DFT results

Calculations on the asymmetric 24.2° tilt grain boundary about [0001], (8 -9 1 0)/(2 -1 -1 0) in hcp Ru with r2SCAN (remark: not checked against measurements) yield a grain boundary formation energy of 2.04 J/m². Calculations on the gas-phase ion-pair dissociation e⁻ + WH₂Cl → WHCl⁺ + H⁻ + e⁻ with B2GP-PLYP-D3(BJ)//ωB97X-D3(BJ) (remark: not checked against measurements) yield an Eth (thermochemical, 0 K) of 10.53 eV. Calculations on antimony-doped Si₃Ge (P-4m2) with [Sb_Ge] = 1.5×10²¹ cm⁻³ (12.5% of that sublattice) (non-SOC calculation, ordered alloy host at its undoped r2SCAN lattice constants, periodic neutral impurity array) with TASK on r2SCAN geometries (remark: not checked against measurements) yield a folding-corrected band slope dE/dk at the Fermi surface relative to the undoped band's of 1.02, an unfolded spectral weight at the Fermi level of 97 %, a Sb band character at EF of 9.4 % and a percentage contribution of the replaced atom to the undoped band at the Fermi level of 4.5 %. With harmonic transition-state theory on optB88-vdW//rev-vdW-DF2, we obtain for the reaction HMe-amd* → Me-amd* + H* on Cu(111) (HMe-amd: N,N'-dimethylacetamidine, Me-amd: N,N'-dimethylacetamidinate) (remark: the same calculation in rev-vdW-DF2 missed its lab check on barriers) a base-10 logarithm of the forward reaction rate constant in s⁻¹ at 200 °C of 5.0, a base-10 logarithm of the forward reaction rate constant in s⁻¹ at 300 °C of 6.3, a base-10 logarithm of the forward reaction rate constant in s⁻¹ at 400 °C of 7.3, a common logarithm of the rate constant of the back reaction in s⁻¹ per site, at 300 °C and unit coverages of 6.1 and a reactive sticking coefficient at 300 °C (log10) of -2.0. With transition-state theory on ωB97M-V//r2SCAN+rVV10, we obtain for the reaction O-H* + Hf(NMe2)4 → O-Hf(NMe2)3* + HNMe2 (Hf(NMe2)4 = tetrakis(dimethylamido)hafnium) at a full inhibitor layer of aniline (bound by aniline + OH* → C6H6N* + H2O; 2.3 per nm²), less one molecule per cell, on hydroxylated monoclinic ZrO₂(1̄11) with 4.5 bridging OH nm⁻² (A = 1.33 nm², P = 10 Pa) (remark: not checked against measurements; other bonds change too; with estimated vibrations) a common logarithm of the net per-site reaction rate in s⁻¹ at 150 °C, competition from other reactions ignored of 4.1, a common logarithm of the net per-site reaction rate in s⁻¹ at 250 °C, competition from other reactions ignored of 4.1 and a common logarithm of the net per-site reaction rate in s⁻¹ at 350 °C, competition from other reactions ignored of 4.0. Calculations on an O atom (bonded to 1 Ga and 3 Zn; to 2 Ga and 2 Zn without the defect; 2.61 Å from the defect) at an O vacancy (charge 0; the missing O was bonded to 1 In, 1 Ga and 2 Zn; nearest metals Ga at 1.7 Å, In at 1.9 Å, Zn at 2.0 Å, Zn at 2.6 Å and Ga at 2.8 Å) in amorphous multicomponent oxide with In, Ga and Zn cations in a mole ratio of 2:1:3 with HSE06 on r2SCAN geometries (remark: such values missed their lab check; a learned potential made the glass; it may ionize in a larger cell) yield a ¹⁷O quadrupole coupling C_Q (eQV_zz/h) of -1.82 MHz. Calculations on a C atom (in C4H11N2, which has no bond to the surface; bonded to 3 H and N; one of 2 alike) of reacted N,N'-dimethylacetamidine (turned into C4H11N2 (with H from the slab, with no bond to the surface)) on α-cristobalite SiO2(101) with 4.9 single silanols per nm² (coverage 0.61 per nm²) with PBEsol ΔSCF on r2SCAN+rVV10 geometries (remark: its lab check passed, but had no case like this; other products may be lower) yield an EB(C 1s) (adsorbate-free surface E_vac = 0, calibrated to one experimental line) of 291.94 eV. Calculations on a v_{O}-v_{O} pair in alpha-quartz germania (space group P3₁21) (charge +1, spin 1/2, about C1 symmetry, nucleus: Ge with 3 O at 1.76 to 1.77 Å and 1 Ge at 2.56 Å, 2.56 Å from the atom with the most spin) with PBEsol on HSE06 geometries (remark: this charge is never the stable one; the isotropic part lacks core polarization) yield an a_iso(⁷³Ge) of -254 MHz and a ⁷³Ge dipolar hyperfine constant T (A∥ = a_iso + 2T) of -7.34 MHz. Calculations on the gas-phase reaction Y(Me-amd)3 + H2O → Y(OH)(Me-amd)2 + HMe-amd (Me-amd: N,N'-dimethylacetamidinato) with ωB97M-V//PBE0-D3(BJ) (remark: not checked against measurements) yield a ΔH_298K for the reaction of 16.3 kJ/mol, a free energy change ΔG for the reaction at 298 K, 1 bar of 7 kJ/mol, a free energy change ΔG for the reaction at 500 K, 1 bar of -2 kJ/mol and a free energy change ΔG for the reaction at 700 K, 1 bar of -11 kJ/mol. Calculations on gaseous RuHF2 with ωB97M-V//PBE0-D3(BJ) yield an energy of the broken-symmetry doublet relative to the quartet of 59.1 kJ/mol. Calculations on interstitial H in beta-Si3N4 (space group P63/m) (net spin 1 μB at charge 0 and 0 μB at charge -1, in a metastable form at charge 0) with r2SCAN (remark: one charge is never the lowest (negative U); such barriers missed their lab check, and real ones can be far lower) yield a height of the crossing point above the initial-state minimum in the configuration coordinate diagram, electron capture at q = 0 of 0.65 eV. Calculations on wurtzite Al₀.₆₇Sc₀.₃₃N doped with Zn on 12.5% of cation sites and charge-compensated by vacancies on 4.17% of the N sites (zero stress, one Al₂₆Sc₁₆Zn₆N₄₆ special quasirandom structure (SQS), single-domain) with LDA (remark: not checked against measurements) yield a piezoelectric stress constant e33 of 2.74 C/m², a piezoelectric stress constant e31 of -0.66 C/m², a piezoelectric stress constant e15 of -0.26 C/m² and a substrate-clamped piezoelectric coefficient (e31,f) of -2.70 C/m². Calculations on the aqueous cleavage of the Si-O bond of Si(OH)3-OCH3 (a cluster model of deposited SiO2) by HF2⁻ (3 further explicit waters, etchant at 1 mol/L, associative path) with DLPNO-CCSD(T)/CBS//B3LYP-D4 plus ωB97M-V/SMD solvation (remark: this method missed its lab check) yield a maximum Gibbs energy rise from the reactants or any minimum to a later transition state at 25 °C of 60.6 kJ/mol and a log10 of the pseudo-first-order Eyring rate constant per bond in s⁻¹ at 25 °C and 1 mol/L etchant of 2.2. Calculations on the band of the umbrella of SiH3 bonded to Ge (one mode per cell) at the reacting site after the step SiH4(g) → SiH3* + H* (at neighbouring atoms of two dimers in one row (bare Si and bare Ge)) on bare silicon (001) surface with a 2×1 reconstruction (slab model with a cell area of 2.4 nm²) with rev-vdW-DF2 (remark: the product may have lower forms) yield a band position (harmonic approximation) of 821 cm^-1. Calculations on F_{S} in 1T-hafnium disulfide (space group P3̄m1) with HSE06 (remark: a less sure level; may be too deep; this method missed its lab check) yield a charge-state transition level (+1/0) referenced to the VBM of 1.76 eV and a charge-state transition level (+1/0) under the CBM of 0.07 eV. Calculations on the gas-phase dissociative electron attachment e⁻ + WF4(OH) → WF4⁻ + OH with ωB97M-V//ωB97X-D3(BJ) (remark: not checked against measurements) yield an Eth (thermochemical, 0 K) of 1.86 eV. With harmonic transition-state theory on r2SCAN+rVV10//rev-vdW-DF2, we obtain for CH₃C(O)CHCCH₂* -> CH₃CCHCCH₂* + O* on PtSi(011) with Si termination, in the b < a < c setting (remark: the same calculation in rev-vdW-DF2 missed its lab check on barriers) a base-10 logarithm of the forward reaction rate constant in s⁻¹ at 200 °C of -1.9, a base-10 logarithm of the forward reaction rate constant in s⁻¹ at 300 °C of 0.7, a base-10 logarithm of the forward reaction rate constant in s⁻¹ at 400 °C of 2.5 and a reactive sticking coefficient at 300 °C (log10) of 0.0. Calculations on gaseous PHMe (name: hydrido(methyl)phosphorus) with binary-encounter-Bethe (BEB) theory on Hartree-Fock orbitals with an ωB97M-V threshold (remark: not checked against measurements) yield a total electron-impact ionization cross section Q_ion(10 eV) of 0.173 Å², a total electron-impact ionization cross section Q_ion(12 eV) of 0.652 Å², a total electron-impact ionization cross section Q_ion(15 eV) of 1.54 Å², a total electron-impact ionization cross section Q_ion(20 eV) of 3.21 Å², a total electron-impact ionization cross section Q_ion(30 eV) of 5.47 Å² and a total electron-impact ionization cross section Q_ion(50 eV) of 7.03 Å². With HSE06, we obtain for an O vacancy with 2 N in place of 2 O beside it near the interface of amorphous SiO2 on amorphous InGaZnO4 (model 2) (3.2 Å into the amorphous InGaZnO4 from interface 1) (remark: one site in one model; the glass itself may hold the carrier; a nearby site is lower; a lower state of another sort isn't counted; the defect moves or rebonds away from this site; includes a wider rearrangement of the stack; an unsure charge correction; this method missed its lab check) an Et − Ev (+4/0), a-InGaZnO₄ of 2.31 eV. Calculations on ZrO₂ in the polar orthorhombic Pca2_1 structure with La replacing 6.25% of the cations and O vacancies on 1.56% (compensating) and 3.12% (uncompensated) of the O sites (at zero stress, single quasirandom Zr₃₀La₂O₆₁ supercell without domain walls, tensor axes: 1 long axis, 3 along P (P = 0 in fluorite)) with HSE06 (remark: not checked against measurements) yield a stiffness coefficient C11 of 315 GPa, a stiffness coefficient C22 of 362 GPa, a stiffness coefficient C33 of 352 GPa, a stiffness coefficient C23 of 121 GPa, a stiffness coefficient C13 of 96 GPa and a stiffness coefficient C12 of 125 GPa. Calculations on gaseous Fe(PF3)3 with ωB97M-V//PBE0-D3(BJ) yield a spin multiplicity of the ground state of 3. Calculations on [NbOF₅]²⁻ in aqueous solution (octahedral structure, 2S + 1 = 1) with B3LYP-D4/C-PCM with no outer waters yield a zero-point vibrational energy of 30.6 kJ/mol and a coordination number of the Nb center of 6. Calculations on wurtzite GaN alloyed with La at 8.33% of the cation sites ((0001) growth plane, +1% biaxial strain, one quasi-random Ga₄₄La₄N₄₈ simulation cell, free of domain walls) with LDA (remark: not checked against measurements) yield a stiffness coefficient C11 of 293 GPa, a stiffness coefficient C12 of 121 GPa, a stiffness coefficient C13 of 103 GPa, a stiffness coefficient C33 of 325 GPa and a stiffness coefficient C44 of 81 GPa. With harmonic transition-state theory on rev-vdW-DF2, we obtain for the bond-breaking step that turns adsorbed CH₃OH into adsorbed CH₃O plus hydrogen adatom on Co/Si-terminated CoSi(100) (remark: this method missed its lab check on barriers) a base-10 logarithm of the forward reaction rate constant in s⁻¹ at 200 °C of 6.5, a base-10 logarithm of the forward reaction rate constant in s⁻¹ at 300 °C of 7.5, a base-10 logarithm of the forward reaction rate constant in s⁻¹ at 400 °C of 8.3, a common logarithm of the rate constant of the back reaction in s⁻¹ per site, at 300 °C and unit coverages of 3.3 and a reactive sticking coefficient at 300 °C (log10) of -2.0. With HSE06+rVV10 on r2SCAN+rVV10 geometries, we obtain for Rh adatom on a free-standing 1T-SnS₂ monolayer with a nearest-neighbour S divacancy across the layer, one vacancy in the top and one in the bottom face (remark: not checked against measurements) an out-of-plane migration barrier through the layer from the landing site of 2.29 eV. Calculations on an O atom (bonded to 2 In and 1 Ga; 2.68 Å from the defect) at an O vacancy (charge 0; the missing O was bonded to 1 In, 1 Ga and 1 Zn; nearest metals In at 1.6 Å, Ga at 1.6 Å, Zn at 2.7 Å, Zn at 3.1 Å and Ga at 3.4 Å) in amorphous InGaZnO4 with HSE06 on r2SCAN geometries (remark: such values missed their lab check; a learned potential made the glass) yield a ¹⁷O quadrupole coupling C_Q (eQV_zz/h) of 4.93 MHz. Calculations on gaseous Mo(Me-amd)⁻ (septet, anion of: (N,N'-dimethylacetamidinato)molybdenum) with ωB97X-D3(BJ) (remark: a ground state's spin is unsure) yield a Hirshfeld charge on Mo of -0.47 e, a Hirshfeld charge on the N,N'-dimethylacetamidinato ligand of -0.52 e, a spin population (Hirshfeld) of the molybdenum atom of 5.70 and a Hirshfeld spin population on the N,N'-dimethylacetamidinato ligand of 0.30. With HSE06 on r2SCAN geometries, we obtain for a Zn atom (bonded to 5 O; 2.70 Å from the defect) at interstitial H (charge -1; as a hydroxyl; nearest metals Zn at 2.4 Å, Zn at 2.5 Å, Zn at 2.6 Å, Zn at 2.6 Å and Zn at 2.7 Å) in amorphous In-Zn oxide (In:Zn = 1:3) (remark: such values missed their lab check; a learned potential made the glass; it may ionize in a larger cell; metals trap two of the electrons, and in HSE06 such forms are almost never as stable as charge +1) a C_Q(⁶⁷Zn) of 13.9 MHz. With a collision-limit estimate on ωB97M-V//PBE0-D3(BJ), we obtain for the gas-phase reaction WCl(OiPr)5 → W(OiPr)5 + Cl (remark: not checked against measurements) a log10 of an upper bound on the high-pressure rate constant in s⁻¹ at 200 °C of -18.5, a log10 of an upper bound on the high-pressure rate constant in s⁻¹ at 300 °C of -12.2 and a log10 of an upper bound on the high-pressure rate constant in s⁻¹ at 400 °C of -7.8. Calculations on the prereaction complex for C₆H₅NH₂(g) + Si(OCH₃)(OSiH₃)₃(g) → Si(OH)(OSiH₃)₃(g) + C₆H₅NHCH₃(g) (singlet; second reactant: a molecular model of a methoxy group; surface modeled: silica) with ωB97X-D3(BJ) yield a relative entropy at 298 K and 1 bar (vs. separated reactants) of -194.5 J/(mol K) and a Σq_Hirshfeld (atoms of reactant 1) of 0.03 e. With r2SCAN, we obtain for BaAg₅ (space group P6/mmm) (remark: not checked against measurements) a product of bulk resistivity and electron mean free path for current along a, with constant mean free path of 21.0 ×10⁻¹⁶ Ω m², a ρλ along the c axis at constant λ of 8.97 ×10⁻¹⁶ Ω m² and a direction-averaged ρ₀λ product (constant mean free path approximation) of 14.5 ×10⁻¹⁶ Ω m². Calculations on substitutional F on the O site in amorphous In-Ga-O (In:Ga = 1:2) (at an O site originally bonded to Ga at 1.79 Å, Ga at 1.83 Å) with HSE06 (relaxed in HSE06) (remark: a learned potential made the glass; not checked against measurements; one site in one model) yield an O vacancy filling energy relative to ½F₂ (q = 0 empty, q = +1 filled, EF at the CBM, negative if exothermic) of -3.29 eV and an O vacancy filling energy relative to ½F₂ (q = +2 empty, q = +1 filled, EF at the CBM, negative if exothermic) of -5.79 eV.